Calculated properties

Task: estimate the PBEsol result for a v_S^0 center (site 3 of 3) in a sheet of ordered Sn0.75Si0.25S2 (24-atom simulation cell) (remark: doubtful).
Answer: E_vac − E_VBM 5.76 eV

Q: What does PBEsol give for a sheet of tetradymite (Bi2Te2S) (space group R-3m) (2 layers)?
A: The E_vac − E_VBM is 5.27 eV.

Q: What does HSE06@PBE give for a (100) film of CsCNS (about 8 Å thick, with Se for the outermost S)?
A: The E_vac − E_VBM is 5.99 eV.

Q: What does PBE give for the (010) surface of YInB2N4 (space group Cm) (4.3 Å film)?
A: The E_vac − E_VBM is 4.15 eV.